Simulation summary

HSE gives the Au<sub>Si</sub>–B<sub>Si</sub> center in Si (charge 0, spin 1, about C1 symmetry, nucleus: Au with 1 B at 2.27 Å and 3 Si at 2.47 to 2.49 Å, part of the defect, 2.27 Å from the atom with the most spin) (remark: transition-metal guests' couplings missed their lab check; the ground state is unsure; the orbital term is left out, and may be large) an A<sub>iso</sub>(¹⁹⁷Au) of 9.68 MHz and a ¹⁹⁷Au hyperfine anisotropy parameter (A<sub>∥</sub> − a<sub>iso</sub>)/2 of -8.95 MHz.
r2SCAN on HSE06 geometries gives interstitial Au in monoclinic HfO2 in P21/c (charge +2, spin 1/2, about Ci symmetry, nucleus: Au with 4 O at 2.09 to 2.10 Å and 2 Hf at 2.61 Å, part of the defect and with the most spin) (remark: transition-metal guests' couplings missed their lab check; this charge is never the stable one; the orbital term is left out, and may be large) an A<sub>iso</sub>(¹⁹⁷Au) of -212 MHz and a ¹⁹⁷Au hyperfine anisotropy parameter (A<sub>∥</sub> − a<sub>iso</sub>)/2 of -20.9 MHz.
HSE predicts that Au<sub>Si</sub> in α-quartz SiO<sub>2</sub> (charge -2, spin 1/2, about C1 symmetry, nucleus: Au with 4 O at 1.97 to 2.38 Å, part of the defect and with the most spin) (remark: transition-metal guests' couplings missed their lab check; the orbital term is left out, and may be large) has an A<sub>iso</sub>(¹⁹⁷Au) of 464 MHz and a ¹⁹⁷Au hyperfine anisotropy parameter (A<sub>∥</sub> − a<sub>iso</sub>)/2 of 18.7 MHz.
DD-PBE0 on HSE06 geometries gives Au<sub>i</sub> in β-Si<sub>3</sub>N<sub>4</sub> (charge -2, spin 1/2, about Cs symmetry, nucleus: Au with 4 Si at 2.54 to 2.68 Å and 7 N at 2.65 to 2.88 Å, part of the defect, 2.68 Å from the atom with the most spin) (remark: transition-metal guests' couplings missed their lab check; this charge is never the stable one) an A<sub>iso</sub>(¹⁹⁷Au) of 277 MHz and a ¹⁹⁷Au hyperfine anisotropy parameter (A<sub>∥</sub> − a<sub>iso</sub>)/2 of 2.31 MHz.